First-principles data

According to optB88-vdW//rev-vdW-DF2, the elementary step CH3CH2OH* → CH3CHOH* + H* over Ru(0001) in the presence of 1.3 adsorbed PhEt molecules per nm² (1.59 nm² cell, PhEt: ethylbenzene) (remark: the same calculation in rev-vdW-DF2 missed its lab check on clean surfaces' barriers; the clean surface's cell may differ in width) has a change in apparent activation energy relative to the clean surface, both measured from the gas phase of 0.26 eV.

According to r²SCAN+rVV10//rev-vdW-DF2, the reaction MoCp(CO)2(NO)* → Mo(cyclo[CCHCHCHCH])(CO)2(NO)* + H* on Mo(110) precovered with 1.1 (Cp) per nm² (1.75 nm² cell) (remark: the same calculation in rev-vdW-DF2 missed its lab check on clean surfaces' barriers; the barrier may be too high, as the path starts above the reactants' lowest state; the clean surface's value is doubtful) has a change in apparent activation energy relative to the clean surface, both measured from the gas phase of 0.09 eV.

At the rev-vdW-DF2 level, the reaction Ni(dmap)2* → Ni(CH3N(CH3)CHCH(CH3)O)(dmap)* + H* on Ni/Si-terminated NiSi(111) precovered with 2.6 Si per nm² (1.54 nm² cell, dmap: 1-dimethylamino-2-propoxide) (remark: this method missed its lab check on clean surfaces' barriers; it binds differently on the clean surface) shows a change in apparent activation energy relative to the clean surface, both measured from the gas phase of 1.01 eV.

According to RPBE//rev-vdW-DF2, the reaction Rh(cod)(Cp)* → Rh(cyclo[CH2CH2CHCHCH2CHCHCH])(Cp)* + H* on Rh(111) precovered with 5.1 O per nm² (1.57 nm² cell, cod: 1,5-cyclooctadiene) has a change in apparent activation energy relative to the clean surface, both measured from the gas phase of -0.31 eV.

According to r²SCAN+rVV10//rev-vdW-DF2, the reaction SiCl2SiCl3* → SiCl3* + SiCl2* on Si-terminated tetragonal MoSi2(112) precovered with 3.2 CH per nm² (1.24 nm² cell) (remark: the same calculation in rev-vdW-DF2 missed its lab check on clean surfaces' barriers; the barrier may be too high, as the path starts above the reactants' lowest state; the surface itself rearranges; the clean surface's value is doubtful) has a change in apparent activation energy relative to the clean surface, both measured from the gas phase of 0.05 eV.

According to rev-vdW-DF2, the reaction ScCl3* + Al* → ScCl2* + AlCl* on Al/Sc-terminated Al3Sc(111) precovered with 16.4 Al per nm² (1.16 nm² cell) (remark: this method missed its lab check on clean surfaces' barriers; the surface itself rearranges; the layer rearranges into a lower form than its reference) has a change in apparent activation energy relative to the clean surface, both measured from the gas phase of 0.23 eV.

At the optB88-vdW//rev-vdW-DF2 level, the reaction HCHO* → CH2* + O* on Ir(111) precovered with 13.6 F per nm² (1.03 nm² cell) (remark: the same calculation in rev-vdW-DF2 missed its lab check on clean surfaces' barriers; the barrier may be too high, as the path starts above the reactants' lowest state; the clean surface's value is doubtful) shows a change in apparent activation energy relative to the clean surface, both measured from the gas phase of -0.11 eV.

At the optB88-vdW//rev-vdW-DF2 level, the dissociation of adsorbed SiH2Cl2 into adsorbed SiH2Cl and Cl on Co/Si-terminated CoSi(100) with 20.5 preadsorbed Co atoms per nm² (slab cell with a surface area of 1.17 nm²) (remark: the same calculation in rev-vdW-DF2 missed its lab check on clean surfaces' barriers; the saddle is mainly another motion than the bond's breaking; it binds differently on the clean surface; further bonds break past the saddle) shows a change in apparent activation energy relative to the clean surface, both measured from the gas phase of 0.55 eV.

At the optB88-vdW//rev-vdW-DF2 level, the elementary step SiH3I* → SiH3* + I* on the Si termination of C54-TiSi2(111) at 15.4 nm⁻² Si precoverage (slab cell with a surface area of 1.36 nm²) (remark: the same calculation in rev-vdW-DF2 missed its lab check on clean surfaces' barriers; the surface itself rearranges; the layer is metastable; the clean surface's value is doubtful) shows a change in apparent activation energy relative to the clean surface, both measured from the gas phase of 0.02 eV.

At the r²SCAN+rVV10//rev-vdW-DF2 level, the reaction Al(CH3)2Cl* → Al(CH3)2* + Cl* on Al-terminated θ-CuAl2(001) precovered with 10.9 N per nm² (1.46 nm² cell) (remark: the same calculation in rev-vdW-DF2 missed its lab check on clean surfaces' barriers; the surface itself rearranges; may include a further rebuilding of the surface; it binds differently on the clean surface) shows a change in apparent activation energy relative to the clean surface, both measured from the gas phase of -0.54 eV.

According to optB88-vdW//rev-vdW-DF2, the reaction Ni(Cp)* → Ni* + (Cp)* on Al/Ni-terminated NiAl(110) precovered with 12.8 Al per nm² (0.94 nm² cell) (remark: the same calculation in rev-vdW-DF2 missed its lab check on clean surfaces' barriers; the barrier may be too high, as the path starts above the reactants' lowest state; the saddle is mainly another motion than the bond's breaking; it binds differently on the clean surface) has a change in apparent activation energy relative to the clean surface, both measured from the gas phase of -1.49 eV.